Simulation summary

GeS<sub>2</sub>Sr (Pmc2<sub>1</sub>, #26) / hybrid DFT (HSE06) / calculated E<sub>gap</sub>: 1.36 eV
Cu<sub>5</sub>NiZn<sub>2</sub> (Pbam, #55) / DFT (r2SCAN) / real relative permittivity (n² − k²) at 633 nm: -16 / optical dielectric constant (imaginary part, 633 nm): 16
LaYTe2 (R3m) / r2SCAN+rVV10 / electric field gradient V<sub>zz</sub> at La: -2.05 ×10²¹ V/m² / asymmetry parameter η of the La EFG tensor: 0.00 / magnitude of C<sub>Q</sub>(La): 10.2 MHz / highest-frequency La NQR line: 2.19 MHz / electric field gradient V<sub>zz</sub> at Y: -1.91 ×10²¹ V/m² / asymmetry parameter η of the Y EFG tensor: 0.00
AgAsK<sub>2</sub>O<sub>4</sub> (I-4, #82) / hybrid DFT (HSE06) / calculated E<sub>gap</sub>: 3.28 eV